DFT results

Crystal	Case	Theory	Remark	Result
loss of one H atom from adsorbed CH3CH2CH2CH2 to the Ni(111) surface, leaving CH3CH2CH2CH* and H*	-	harmonic transition-state theory on r2SCAN+rVV10//rev-vdW-DF2	the same calculation in rev-vdW-DF2 missed its lab check on barriers	log10(k_f/s⁻¹) at 200 °C 8.5; log10(k_f/s⁻¹) at 300 °C 9.3; log10(k_f/s⁻¹) at 400 °C 9.9; lg(k_rev/s⁻¹) at 300 °C, site-normalised, unit coverages 7.6
perovskite-type BaTiO3 in which calcium replaces 1 of the barium atoms in 8 formula units	stress-free, space group Cm, pseudocubic axes a ≤ b ≤ c	LDA	not checked against measurements; functionals give different space groups; includes local shifts around the defects	average Ti polar off-centering along a 0.039 Å; mean Ti polar displacement ⟨u_b⟩ 0.039 Å; polar displacement parallel to c averaged over titanium sites 0.125 Å